Calculated properties

According to rev-vdW-DF2, the reaction Al(dmap)(CH3)2* → Al(CH3)2* + dmap* on Ni(111) (dmap: 1-dimethylamino-2-propoxide) (remark: this method missed its lab check; only an estimate, as no saddle converged; further bonds break past the saddle) has a saddle-point energy with respect to the gaseous reactant of -0.12 eV.
At the PBEsol level, titanium atoms randomly occupying aluminum lattice sites in tetragonal Al₃Ti (I4/mmm, tetragonal) (D0_22, concentration 3.1/100 of all sites, i.e. 4% of the Al sublattice, initialized ferromagnetically) (remark: relaxed without spin) shows a g(EF), electronic density of states per atom at the Fermi level of 0.50 states/(eV atom).
According to BEEF-vdW on rescaled rev-vdW-DF2 geometries, one scandium atom incorporated substitutionally on the silicon sublattice of tetragonal MoSi₂ at 4.5 Å below the Mo/Si-terminated (110) surface (remark: the same calculation in rev-vdW-DF2 missed its lab check on pure metals) has an E_f(Sc_Si) with respect to solid Sc and Si of 1.18 eV.
At the r2SCAN level, an In atom (bonded to 6 O; to 7 O without the defect; 3.42 Å from the defect) at an O vacancy holding one H (charge +1; as H on metal; the missing O was bonded to 3 In and 1 Zn; nearest metals In at 1.8 Å, In at 2.0 Å, Zn at 2.2 Å, In at 2.4 Å and In at 3.4 Å) in non-crystalline In-Zn oxide of metal composition In:Zn = 5:1 (remark: such values missed their lab check, which had only other elements; a learned potential made the glass; includes a lasting rearrangement of the glass) shows a C_Q (e²qQ/h) of ¹¹⁵In of -143 MHz and a quadrupolar asymmetry parameter ηQ of 0.75.
According to LDA, a bilayer of GaSe-type Ga2SeTe (Te-Ga-Ga-Se from the bottom) on ZrSe2 sliding from AbC AbbA to AbC BccB stacking (sites lettered from the bottom, anions in capitals, strained to a common lattice) (remark: not checked against measurements; rough, as the gap is nearly or fully closed) has a change in electrostatic potential difference across the slab (vacuum above minus vacuum below) of -77.5 mV, a switchable vertical polarization in 2D (half the absolute difference in areal dipole density between the two states) of 0.343 pC/m, a ΔEs per unit cell, starting from AbC AbbA stacking of 32.43 meV per unit cell, an area-normalized sliding barrier for sliding away from AbC AbbA stacking of 2.609 meV/Å^2, a ΔE_slide out of AbC BccB stacking of 7.08 meV per unit cell and a peak interlayer shear stress (out of AbC AbbA stacking) of 517 MPa.
According to PBEsol + Boltzmann transport, orthorhombic MoCo₂B₄ (Immm, orthorhombic) (remark: the same calculation in r2SCAN missed its lab check) has a ρph along the a axis at 373 K of 13.7 micro-ohm cm, an electrical resistivity due to phonon scattering at 373 K, current along b of 11.9 micro-ohm cm, an electron-phonon resistivity at 373 K along [001] of 19.1 micro-ohm cm and a ρph,avg at 373 K (average over directions) of 14.3 micro-ohm cm.
According to HSE06 ΔSCF on r²SCAN+rVV10 geometries, a Cl atom (in Cl3Hf; bonded to Hf; one of 3 alike) of reacted HfCl4 (split into Cl3HHfO (with OH from the slab, on O) and Cl (on Ge)) on OH/H-terminated Ge(100)-(2×1) (one of each per dimer, all OH on the same side of the dimer row) (adsorption density 0.78 nm⁻²) (remark: not checked against measurements; other products may be lower) has a Cl 2p3/2 binding energy shift relative to Cl bonded to Hf in gas-phase HfCl₄ of -2.46 eV.
According to r²SCAN on HSE06 geometries, the La–La complex (La_Hf–La_Zr) in HfZrO₄ (Pc, monoclinic) (polar orthorhombic phase, Hf and Zr in alternate (001) planes, charge -1, spin 1/2, about C1 symmetry, nucleus: Zr with 7 O at 2.03 to 2.26 Å, 2.26 Å from the atom with the most spin) (remark: this charge is never the stable one; the defect's images may have set the spin's place) has a CQ(⁹¹Zr) of -33.1 MHz and an integrated spin magnetization in the atom's Voronoi volume of -0.005 electrons.
At the BEEF-vdW on rescaled rev-vdW-DF2 geometries level, inward diffusion of N at the Mo(100) surface (1.3 N atoms/nm², from its most stable site on the surface to that up to 2.15 Å deep) (remark: the same calculation in rev-vdW-DF2 missed its lab check; run without spin, though it may be magnetic) shows an overall electronic energy barrier (w/o ZPVE) of 3.87 eV.
According to r²SCAN+rVV10, a single Pb adatom on clean TiN(100) (remark: this method missed its lab check on metal adatoms; the program warned about an electronic state) has an adatom binding energy relative to the free atom (negative = bound) of -2.535 eV.
According to BEEF-vdW on rescaled rev-vdW-DF2 geometries, Sc in place of one Al atom in the top plane of the Al-terminated RuAl(100) surface (remark: the same calculation in rev-vdW-DF2 missed its lab check on pure metals) has an E_f(Sc_Al) with respect to solid Sc and Al of -0.53 eV and an E_seg (vs. equivalent site 5.8 Å deep, negative when this site is preferred) of -0.77 eV.
According to HSE06, the Y–vacancy complex (Y_In–V_In) in zinc-blende InP (at the lowest point of the migration energy curve) (remark: a rival form or path lies close; the same calculation in r2SCAN missed its lab check) has a lowest principal value of the elastic dipole tensor for q = -3, EF = E_VBM (positive = expansive) of -5.2 eV, a middle principal elastic dipole moment at charge -3, Fermi level at VBM (sign convention: positive expands the crystal) of -3.2 eV and a largest principal elastic dipole component, q = -3, Fermi level referenced to and set at the VBM (positive sign for lattice dilation) of -3.0 eV.
According to DD-r²SCAN, the Al–Al complex (Al_Hf–Al_Hf) in baddeleyite-type HfO₂ (total magnetic moment 0 μB for q = 0 and 1 μB for q = -1, metastable configuration at q = -1) (remark: a lower electronic state was found; one charge is never the lowest (negative U); from an extrapolated curve; such values missed their lab check) has a relaxation energy in charge state -1, from the equilibrium geometry of charge state 0 of 4.35 eV and a HR factor, q = -1, starting at the q = 0 geometry of 160.
According to r²SCAN ΔSCF on HSE06 geometries, an O atom (bonded to 1 H at 1.01 Å, 1 Zn at 2.09 Å and 2 In at 2.14 to 2.21 Å; bonded to the added H; 2.3 Å into the amorphous InGaZnO4 from the interface) at a Ga vacancy with added 2 H (charge -1; 2.4 Å into the amorphous InGaZnO4 from the interface) in a stack of a-SiO₂/a-InGaZnO₄ stack (remark: atoms' shifts narrowly missed their lab check; one small model of the interface; includes a wider rearrangement of the stack; atoms move off their sites) has a ΔBE (O 1s, same atom, with defect minus without) of 1.01 eV.
According to r2SCAN, Li at an Ti site in a-Ti₃₅Al₁₅N₅₀ (sample mean, one value per site) (remark: a learned potential made the glass) has a q_Bader(Li) of 0.87 e, a Bader atomic volume of Li of 3.0 Å^3, a local moment on the Li atom of 0 Bohr magnetons and a dNN of Li of 2.02 angstrom.
At the PBEsol on r²SCAN geometries level, a Cr substitutional on Ru in cubic RuTi (Pm-3m, cubic) (rich limits from the elemental reference phases or the onset of spontaneous vacancy formation, neglecting secondary compound phases) (remark: not checked against measurements) shows a defect formation energy of dissolved Cr, Ru-rich chemical potentials, bulk Cr reference of 1.10 eV and a defect formation energy of dissolved Cr, Ti-rich chemical potentials, bulk Cr reference of -0.41 eV.
According to LAK on r²SCAN geometries, a Ga atom (bonded to 4 O at 1.82 to 1.94 Å) in non-crystalline Ga-Zn oxide of metal composition Ga:Zn = 1:2 (quenched structure 4, no defects) (remark: such values missed their lab check; a learned potential made the glass) has a NQCC C_Q for Ga-71 of 24.7 MHz.
According to HISS, a Pd substitutional on Cd in zinc-blende CdTe (total magnetic moment 3 μB for q = +1 and 2 μB for q = 0) (remark: such values missed their lab check) has a relaxation energy in charge state +1, from the equilibrium geometry of charge state 0 of 0.21 eV, a HR factor, q = +1, starting at the q = 0 geometry of 24, an accepting-mode phonon energy ħΩ for charge state +1, along the +1/0 configuration coordinate of 8 meV, a relaxation energy in charge state 0, from the equilibrium geometry of charge state +1 of 0.24 eV, a HR factor, q = 0, starting at the q = +1 geometry of 26 and an accepting-mode phonon energy ħΩ for charge state 0, along the +1/0 configuration coordinate of 8 meV.
According to RPBE on r²SCAN+rVV10 geometries, lone scandium atom on a free-standing one-layer 1H-WSe₂ membrane with a small pore of two neighbouring missing Se columns (remark: not checked against measurements; leaving the opening costs more) has a ΔE‡ for passage through the sheet, relative to the landing site of 1.27 eV and a through-plane migration barrier across the sheet from the deepest site of 1.28 eV.
At the PBEsol level, Sr₄Ti₃O₁₀ in the Ruddlesden-Popper structure with 2 substitutional Zr on the Ti sublattice per 2-formula-unit cell (lowest-energy arrangement found, stress-free, space group P21/c, axes of the ideal Ruddlesden-Popper cell with a ≤ b) (remark: the same calculation in r2SCAN+rVV10 missed its lab check; the Ruddlesden-Popper cell can't hold tilts that may lower it) shows a soft-mode frequency ωs in the a direction of 121 cm^-1, a polar soft-mode frequency ωSM along b of 121 cm^-1, a soft-mode frequency along the c axis of 182 cm^-1, a fraction of the a-axis ionic permittivity due to the soft mode of 0.23, a soft-mode fraction of the ionic dielectric constant along b of 0.23 and a soft-mode fraction of the ionic dielectric constant along c of 0.15.
According to r2SCAN, an O atom (bonded to 3 Ga; 3.76 Å from the defect) (the lower in coupling of 2 such) at interstitial H (charge -1; as a hydroxyl; nearest metals Ga at 2.3 Å, Ga at 2.3 Å, Ga at 2.4 Å, Ga at 2.5 Å and Ga at 2.9 Å) in amorphous Ga2O3 (remark: such values missed their lab check; a learned potential made the glass; metals trap two of the electrons; includes a lasting rearrangement of the glass) has a ¹⁷O quadrupolar coupling constant C_Q of 4.12 MHz and a quadrupolar asymmetry parameter ηQ of 0.24.
According to r²SCAN with semicore states, an O atom (bonded to 1 In, 1 Ga and 2 Zn at 1.96 to 2.18 Å) in amorphous mixed oxide of indium, gallium and zinc in the atomic proportions 2:1:2 (quenched structure 5, no defects) (remark: such values missed their lab check; a learned potential made the glass) has a ¹⁷O quadrupolar coupling constant C_Q of -1.94 MHz.
According to r²SCAN with HSE06 band edges, interstitial W in InAl3As4 (P-43m) (an ordered alloy) (remark: a lower state may be missing; spin-orbit coupling matters here, and is left out; less sure for a partly filled d or f shell) has a (2+/+) thermodynamic transition level above the valence band edge of 0.60 eV, a (2+/+) thermodynamic transition level below the conduction band edge of 1.55 eV, a (+/0) thermodynamic transition level above the valence band edge of 1.11 eV and a (+/0) thermodynamic transition level below the conduction band edge of 1.04 eV.
According to LC-ωPBE-D3(BJ)/SMD//B3LYP-D4, H₃PO₄-mediated Si–N bond cleavage in the SiF₃-NHSiH₃ cluster model of SiN_x in water (cluster-continuum, 1 added explicit waters, etchant at 1 M, addition–elimination via an adduct) (remark: this method missed its lab check) has a ΔG(separated reactants → reactant complex) at 25 °C of 22.0 kJ/mol, a first transition-state free energy referenced to the reactants at infinite separation (silicon–oxygen bond formation, 25 °C) of 31.0 kJ/mol, a ΔG of the first intermediate (adduct) vs. separated reactants at 25 °C of 6.8 kJ/mol, a G(TS2) − G(separated reactants) for H transfer at 25 °C of 18.2 kJ/mol, a ΔG(IM2) relative to isolated reactants (adduct, T = 25 °C) of -15.9 kJ/mol and a ΔG‡ for Si-O bond formation via TS3 measured from the separated reactants at 25 °C of -1.7 kJ/mol.
At the rev-vdW-DF2//r²SCAN+rVV10 level, the ligand transfer F* + SiCl4 → Cl* + SiFCl3, which hands Cl to a top La atom (originally bonded to 9 F) on (0001)-oriented LaF₃ surface (in-plane supercell area: 1.33 nm2) (remark: r2SCAN+rVV10 missed its lab check on barriers; other bonds change too) shows an activation barrier relative to the initial state of 0.40 eV.
At the rev-vdW-DF2 level, the reaction CHNH2* → NH2* + CH* on Al-terminated D023-ZrAl3(110) (remark: not checked against measurements) shows a reaction energy with each species adsorbed separately of -1.69 eV.
At the PBE0-D3(BJ)/SMD//B3LYP-D4 level, the oxidation of the Si-Si bond in the silicon cluster model SiF₃-SiH(SiH₃)₂ by H₂O₂ in aqueous solution (explicit solvation by 3 extra waters, 1 molar etchant, oxidation in more than one elementary step) (remark: this method missed its lab check) shows an activation free energy at 25 °C (largest rise from the reactants or any earlier minimum) of 45.3 kJ/mol and a log10 of the pseudo-first-order Eyring rate constant per bond in s⁻¹ at 25 °C and 1 mol/L etchant of 4.9.
At the binary-encounter-Bethe (BEB) theory on G0W0 levels//ωB97X-D3(BJ) level, gaseous Mo(C2H4)(CO)2 (name: dicarbonyl(ethylene)molybdenum) (remark: not checked against measurements) shows a total electron-impact ionization cross section Q_ion(8 eV) of 0.193 Å², a total electron-impact ionization cross section Q_ion(10 eV) of 1.33 Å², a total electron-impact ionization cross section Q_ion(12 eV) of 2.56 Å², a total electron-impact ionization cross section Q_ion(15 eV) of 4.55 Å², a total electron-impact ionization cross section Q_ion(20 eV) of 8.59 Å² and a total electron-impact ionization cross section Q_ion(30 eV) of 14.1 Å².
At the ωB97M-V//r²SCAN+rVV10 level, the reaction Zr* + 4 F* + 4 Zn(C2H5)2(g) → Zr vacancy + Zr(C2H5)4(g) + 4 ZnF(C2H5)(g) at a top Zr atom (originally bonded to 6 F) on β-ZrF4(-111) (1.80 nm² cell) (remark: r2SCAN+rVV10 missed its lab check on which materials etch) shows an overall ΔE per removed atom of 7.88 eV.
According to r²SCAN molecular dynamics, a recoiling Al atom in AlF3 (α-AlF3 structure, bonded to 6 F, 176-atom cell at 0 K, kicked about 3° off [10-10], 40° from pointing at a bonded neighbour, on a line that passes 1.1 Å from the F atom 1.4 Å ahead, one trajectory after a recoil of 81 eV) has a recoil atom displacement after 408.01 fs of 4.96 angstrom and a recoil atom displacement after 610.06 fs of 4.39 angstrom.
According to optB86b-vdW, an antiparallel bilayer of GaSe-type AlS on GaS in AbbA AccA stacking (sites lettered from the bottom, anions in capitals, strained to a common lattice) (remark: not checked against measurements) has a relative stacking energy (reference: AbbA BaaB) of 61.46 meV per unit cell, an interlayer spacing d (between the facing atomic planes) of 3.717 angstrom and an out-of-plane potential difference (top minus bottom, in vacuum) of 8.3 mV.
According to DD-r²SCAN, the B–vacancy pair (B_C–V_C) in diamond (C) (total magnetic moment 1 μB for q = -2 and 0 μB for q = -3) (remark: the pair isn't bound at some charges; an unsure charge correction; such values missed their lab check) has a FWHM at 0 K of the luminescence from hole capture by a centre of charge -3 of 0.28 eV.